{"compound": "ordered Sn0.6Si0.1Ge0.3", "space_group": "No. 44", "method": "PBEsol", "V/N [Å³ per atom]": 29.5}
{"compound": "CoSiGe", "space_group": "No. 129", "method": "r2SCAN", "V/N [Å³ per atom]": 13.5}
{"compound": "MgHgCdO3", "space_group": "No. 9", "method": "MACE-MPA-0 (machine-learned potential)", "V/N [Å³ per atom]": 15.7}
{"compound": "SnZr3S8", "space_group": "No. 8", "method": "r²SCAN+D3(BJ)", "V/N [Å³ per atom]": 23.0}
{"compound": "ordered ZrSe1.5Te0.5", "space_group": "No. 8", "method": "rVV10", "V/N [Å³ per atom]": 27.6}
{"compound": "Sn2FeLiO6", "space_group": "No. 146", "method": "PBEsol", "V/N [Å³ per atom]": 11.1}
{"compound": "Ga2CuRu", "space_group": "No. 123", "method": "r2SCAN", "V/N [Å³ per atom]": 13.4}
{"compound": "In4GeS3", "space_group": "No. 59", "method": "r2SCAN", "V/N [Å³ per atom]": 26.0}
{"compound": "Ti2Au2AlIn", "space_group": "Amm2", "method": "SevenNet-0 (machine-learned potential)", "V/N [Å³ per atom]": 17.5}
{"compound": "Rb4K2AsBi", "space_group": "P3m1", "method": "PBEsol", "V/N [Å³ per atom]": 44.3}
{"compound": "AlInSeS", "space_group": "No. 8", "method": "SevenNet-0 (machine-learned potential)", "V/N [Å³ per atom]": 29.6}
{"compound": "MoZr4Ge3", "space_group": "No. 140", "method": "PBEsol", "V/N [Å³ per atom]": 18.0}
{"compound": "RhIrLa2Mg4", "space_group": "No. 38", "method": "r2SCAN", "V/N [Å³ per atom]": 22.9}
{"compound": "μ-phase Ni7Ta6", "method": "MACE-MPA-0 (machine-learned potential)", "V/N [Å³ per atom]": 13.9}
{"compound": "Ag3PTe4", "space_group": "No. 31", "method": "r2SCAN", "V/N [Å³ per atom]": 30.4}
{"compound": "CdCa2O3", "space_group": "No. 71", "method": "r2SCAN", "V/N [Å³ per atom]": 13.5}
{"compound": "Zn4Cd2S3Se3", "space_group": "No. 8", "method": "r2SCAN", "V/N [Å³ per atom]": 23.0}
{"compound": "Ni2PdSi2", "space_group": "No. 127", "method": "mBEEF", "V/N [Å³ per atom]": 11.7}
{"compound": "VMoSe2Te2", "space_group": "No. 6", "method": "rVV10", "V/N [Å³ per atom]": 23.9}
{"compound": "AlZnFe2", "space_group": "No. 123", "method": "r2SCAN", "V/N [Å³ per atom]": 12.7}
{"compound": "Al4Te3SSe2", "space_group": "No. 8", "method": "r2SCAN", "V/N [Å³ per atom]": 31.9}
{"compound": "CoIr", "space_group": "No. 164", "method": "PET-OMat-S (machine-learned potential)", "V/N [Å³ per atom]": 13.0}
{"compound": "AgRbI2", "space_group": "No. 119", "method": "SevenNet-0 (machine-learned potential)", "V/N [Å³ per atom]": 41.0}
{"compound": "Ti3Si2", "space_group": "No. 127", "method": "PBEsol", "V/N [Å³ per atom]": 14.9}
{"compound": "CdPb2Se2Te", "space_group": "No. 71", "method": "PBEsol", "V/N [Å³ per atom]": 27.8}
{"compound": "V5Cu", "space_group": "P2/m", "method": "vdW-DF2", "V/N [Å³ per atom]": 13.9}
{"compound": "ZrOHBr", "space_group": "No. 160", "method": "rev-vdW-DF2", "V/N [Å³ per atom]": 14.7}
{"compound": "SnCd2SiP4", "space_group": "No. 40", "method": "PBEsol", "V/N [Å³ per atom]": 23.0}
{"compound": "MnWTa2", "space_group": "No. 51", "method": "MACE-MPA-0 (machine-learned potential)", "V/N [Å³ per atom]": 15.9}
{"compound": "CaAs2", "space_group": "No. 11", "method": "optB88-vdW", "V/N [Å³ per atom]": 23.5}
{"compound": "SnSi3C", "space_group": "No. 44", "method": "r²SCAN+SOC", "V/N [Å³ per atom]": 18.4}
{"compound": "AlTiCl6", "space_group": "No. 148", "method": "PBEsol", "V/N [Å³ per atom]": 20.8}